Relaxed structures from a DFT study of these cases:
- the reaction Al* + THF(g) → Al(THF)* at a top Al atom (originally bonded to 3 F and 3 O) on fluorinated α-Al2O3(0001), with 10.2 F per nm²
- the reaction Al(THF)* + 3 F* → Al vacancy + AlF3(THF)(g) at a top Al atom (originally bonded to 3 F and 3 O) on fluorinated α-Al2O3(0001), with 10.2 F per nm²
- the reaction Al* + 3 F* → Al vacancy + AlF3(g) at a top Al atom (originally bonded to 3 F and 3 O) on fluorinated α-Al2O3(0001), with 10.2 F per nm²
- the reaction Al* + 3 F* + THF(g) → Al vacancy + AlF3(THF)(g) at a top Al atom (originally bonded to 3 F and 3 O) on fluorinated α-Al2O3(0001), with 10.2 F per nm²
- a top Al atom (originally bonded to 3 F and 3 O) carrying 1 THF on fluorinated α-Al2O3(0001), with 10.2 F per nm²

They can include metastable forms and reference structures, such as a clean host or a free molecule. Learned potentials proposed many of the starting structures, and made any amorphous part.

A slab (Al56C4F28H8O71), relaxed in r2SCAN+rVV10 with the first 42 atoms held:
167
Lattice="12.5758 0 0 -6.2879 10.891 0 0 0 30" pbc="T T F"
F 8.126 1.446 6.001
F 3.639 3.002 6.001
F -0.848 4.56 6
F 7.23 6.113 6.001
F 2.74 7.672 6
F -1.755 9.225 6
F 6.331 10.783 6
Al 0.031 0.167 7.603
Al 8.114 1.724 7.604
Al 3.624 3.28 7.603
Al -0.867 4.836 7.604
Al 7.217 6.391 7.604
Al 2.726 7.947 7.604
Al -1.766 9.503 7.603
F 8.436 0.029 8.319
F 3.944 1.584 8.319
F -0.547 3.14 8.318
F 7.538 4.697 8.318
F 3.046 6.253 8.318
F -1.445 7.808 8.318
F 6.639 9.364 8.318
O 11.106 0.622 8.385
O 1.325 1.072 8.357
O 6.614 2.178 8.385
O 9.409 2.628 8.357
O 2.123 3.734 8.385
O 4.918 4.184 8.357
O -2.368 5.29 8.385
O 0.427 5.74 8.357
O 5.716 6.846 8.385
O -4.065 7.295 8.357
O 1.225 8.402 8.385
O 4.02 8.852 8.357
O -3.267 9.957 8.384
O -0.472 10.407 8.357
Al 5.508 1.033 9.221
Al 1.017 2.589 9.221
Al 9.102 4.145 9.221
Al 4.61 5.701 9.221
Al 0.118 7.257 9.221
Al -4.372 8.813 9.221
Al 3.712 10.369 9.221
Al 2.672 0.476 9.541
Al 10.751 2.032 9.535
Al 6.249 3.583 9.545
Al -2.726 6.693 9.538
Al 5.359 8.246 9.538
Al 0.867 9.806 9.539
Al 1.764 5.133 9.552
O 4.302 0.103 10.472
O 6.816 0.518 10.489
O 9.616 0.904 10.47
O -0.203 1.67 10.466
O 2.324 2.082 10.491
O 5.124 2.451 10.476
O 7.876 3.23 10.452
O 10.414 3.644 10.484
O 0.622 4.01 10.484
O 3.384 4.779 10.466
O 5.913 5.199 10.471
O 8.714 5.573 10.471
O -1.108 6.337 10.469
O 1.419 6.753 10.489
O 4.219 7.126 10.467
O 6.987 7.893 10.459
O -3.061 8.305 10.482
O -0.265 8.683 10.477
O 2.497 9.44 10.466
O 5.019 9.864 10.487
O -4.749 10.241 10.467
Al 0.031 0.015 11.28
Al 8.083 1.577 11.282
Al 3.61 3.123 11.33
Al -0.893 4.688 11.312
Al 7.183 6.232 11.295
Al 2.713 7.775 11.297
Al -1.779 9.343 11.287
Al 5.386 1.043 11.848
Al 0.901 2.604 11.838
Al 8.936 4.187 11.81
Al 4.465 5.689 11.826
Al -0.006 7.239 11.823
Al -4.484 8.797 11.809
Al 3.593 10.353 11.792
O 8.387 0.143 12.635
O 11.197 0.505 12.617
O 9.17 2.536 12.588
O 4.697 4.057 12.624
O 7.425 4.809 12.635
O 0.199 5.595 12.634
O 5.766 6.741 12.612
O 8.306 7.153 12.627
O 1.284 8.299 12.634
O 3.802 8.711 12.65
O 6.582 9.474 12.622
O -3.186 9.842 12.613
O 1.081 0.957 12.662
O 3.872 1.668 12.651
O 6.696 2.043 12.653
O -0.634 3.209 12.696
O 2.19 3.602 12.657
O -2.308 5.132 12.673
O 2.957 6.359 12.665
O -1.508 7.906 12.664
O -0.668 10.275 12.708
Al 10.713 2.09 13.394
Al 2.708 0.544 13.536
Al 5.455 8.327 13.544
Al 0.973 9.9 13.521
Al 6.275 3.67 13.645
Al -2.67 6.767 13.615
Al 1.809 5.193 13.652
Al 8.046 1.627 13.898
Al -0.955 4.645 13.94
Al 7.1 6.234 13.881
Al 2.603 7.773 13.893
Al -1.873 9.307 13.878
Al 6.227 10.852 13.886
Al 3.53 3.1 13.954
F 7.021 0.399 14.708
O 9.673 1.124 14.686
F 5.098 2.735 14.72
F 8.679 5.681 14.692
O 6.797 7.772 14.721
O -3.004 8.225 14.738
O 5.088 9.712 14.692
F -2.231 10.793 14.719
O 2.491 1.916 14.766
O 7.688 3.138 14.752
F 0.585 4.266 14.751
O 3.189 4.649 14.778
O 5.993 5.148 14.76
O -1.321 6.182 14.779
O 1.484 6.687 14.751
F 4.155 7.245 14.818
O 2.287 9.318 14.785
O 10.531 3.463 14.91
F -0.334 8.819 14.854
O -4.81 10.501 14.869
O -0.372 1.396 15.09
Al 3.599 10.331 15.284
Al 4.479 5.548 15.514
Al -0.028 7.1 15.501
Al -4.528 8.77 15.457
Al 8.888 3.981 15.704
Al 1.307 1.215 15.782
Al 10.734 1.946 16.082
F 10.381 0.207 16.808
F 9.207 2.525 16.797
F 8.945 4.99 17.022
H -1.14 4.672 17.095
F 4.411 5.805 17.134
F -0.024 7.208 17.142
F -4.566 8.91 17.099
H 0.553 4.091 17.276
F 1.438 1.283 17.417
O -0.91 2.634 17.528
C -0.461 4.048 17.673
H -0.58 1.004 18.766
C -0.999 2.001 18.865
H 10.517 1.965 19.125
C -0.526 4.305 19.157
H -1.53 4.632 19.436
H 0.186 5.077 19.445
H 0.855 2.707 19.667
C -0.209 2.932 19.751
H -0.512 2.84 20.793

A slab (Al56C4F28H8O71), relaxed in r2SCAN+rVV10 with the first 42 atoms held:
167
Lattice="12.5758 0 0 -6.2879 10.891 0 0 0 30" pbc="T T F"
F 8.126 1.446 6.001
F 3.639 3.002 6.001
F -0.848 4.56 6
F 7.23 6.113 6.001
F 2.74 7.672 6
F -1.755 9.225 6
F 6.331 10.783 6
Al 0.031 0.167 7.603
Al 8.114 1.724 7.604
Al 3.624 3.28 7.603
Al -0.867 4.836 7.604
Al 7.217 6.391 7.604
Al 2.726 7.947 7.604
Al -1.766 9.503 7.603
F 8.436 0.029 8.319
F 3.944 1.584 8.319
F -0.547 3.14 8.318
F 7.538 4.697 8.318
F 3.046 6.253 8.318
F -1.445 7.808 8.318
F 6.639 9.364 8.318
O 11.106 0.622 8.385
O 1.325 1.072 8.357
O 6.614 2.178 8.385
O 9.409 2.628 8.357
O 2.123 3.734 8.385
O 4.918 4.184 8.357
O -2.368 5.29 8.385
O 0.427 5.74 8.357
O 5.716 6.846 8.385
O -4.065 7.295 8.357
O 1.225 8.402 8.385
O 4.02 8.852 8.357
O -3.267 9.957 8.384
O -0.472 10.407 8.357
Al 5.508 1.033 9.221
Al 1.017 2.589 9.221
Al 9.102 4.145 9.221
Al 4.61 5.701 9.221
Al 0.118 7.257 9.221
Al -4.372 8.813 9.221
Al 3.712 10.369 9.221
Al 2.672 0.476 9.542
Al 10.751 2.032 9.536
Al 6.248 3.583 9.545
Al -2.726 6.693 9.538
Al 5.358 8.246 9.538
Al 0.867 9.806 9.539
Al 1.764 5.133 9.552
O 4.302 0.103 10.472
O 6.816 0.518 10.489
O 9.616 0.904 10.471
O -0.203 1.669 10.467
O 2.324 2.082 10.491
O 5.124 2.451 10.476
O 7.876 3.229 10.453
O 10.414 3.644 10.484
O 0.622 4.009 10.484
O 3.384 4.779 10.466
O 5.913 5.199 10.472
O 8.714 5.573 10.471
O -1.108 6.337 10.469
O 1.42 6.752 10.488
O 4.219 7.126 10.466
O 6.987 7.893 10.459
O -3.061 8.305 10.482
O -0.265 8.683 10.477
O 2.497 9.44 10.466
O 5.019 9.864 10.487
O -4.749 10.241 10.467
Al 0.031 0.015 11.281
Al 8.083 1.576 11.283
Al 3.609 3.124 11.33
Al -0.893 4.688 11.312
Al 7.183 6.232 11.296
Al 2.713 7.776 11.297
Al -1.779 9.343 11.287
Al 5.385 1.043 11.848
Al 0.9 2.603 11.838
Al 8.936 4.187 11.811
Al 4.466 5.689 11.826
Al -0.006 7.24 11.822
Al -4.484 8.797 11.81
Al 3.593 10.353 11.792
O 8.387 0.142 12.634
O 11.198 0.504 12.618
O 9.171 2.536 12.589
O 4.696 4.057 12.624
O 7.425 4.81 12.635
O 0.198 5.595 12.631
O 5.766 6.741 12.612
O 8.306 7.153 12.628
O 1.283 8.298 12.633
O 3.802 8.711 12.649
O 6.583 9.474 12.623
O -3.186 9.843 12.613
O 1.081 0.957 12.664
O 3.872 1.668 12.652
O 6.696 2.043 12.652
O -0.636 3.209 12.697
O 2.191 3.601 12.655
O -2.309 5.131 12.674
O 2.957 6.359 12.664
O -1.509 7.906 12.663
O -0.669 10.276 12.708
Al 10.713 2.089 13.397
Al 2.707 0.545 13.537
Al 5.455 8.326 13.544
Al 0.972 9.899 13.52
Al 6.275 3.67 13.645
Al 1.81 5.194 13.647
Al -2.67 6.767 13.616
Al 8.046 1.628 13.899
Al -0.957 4.645 13.94
Al 7.101 6.234 13.882
Al 2.602 7.772 13.893
Al -1.873 9.307 13.878
Al 6.227 10.852 13.889
Al 3.53 3.099 13.954
F 7.022 0.399 14.708
O 9.674 1.122 14.685
F 5.098 2.735 14.721
O 7.689 3.139 14.749
F 0.59 4.264 14.736
F 8.68 5.681 14.693
O 1.482 6.686 14.75
O 6.797 7.772 14.722
O -3.004 8.224 14.738
O 5.088 9.711 14.692
F -2.232 10.793 14.72
O 2.489 1.915 14.768
O 3.188 4.649 14.777
O 5.993 5.148 14.759
O -1.319 6.182 14.778
F 4.154 7.245 14.817
O 2.284 9.316 14.784
O 10.534 3.464 14.919
F -0.334 8.82 14.852
O -4.811 10.5 14.874
O -0.372 1.398 15.096
Al 3.598 10.328 15.282
Al 4.479 5.547 15.513
Al -0.029 7.1 15.502
Al -4.527 8.768 15.459
Al 8.888 3.98 15.707
Al 1.307 1.213 15.787
Al 10.729 1.939 16.087
F 10.373 0.197 16.807
F 9.191 2.513 16.789
H 0.469 3.998 16.945
F 8.931 4.985 17.027
F 4.414 5.804 17.133
F -0.025 7.22 17.142
F -4.554 8.906 17.101
F 1.426 1.314 17.422
H -1.123 4.682 17.424
O -0.951 2.605 17.56
C -0.343 3.958 17.665
H 10.379 1.653 18.928
C -1.187 2.056 18.917
H -0.448 1.268 19.055
C 0.102 4.042 19.104
H 1.08 3.574 19.223
H 0.158 5.08 19.427
C -0.978 3.242 19.83
H -1.897 3.827 19.91
H -0.674 2.926 20.827
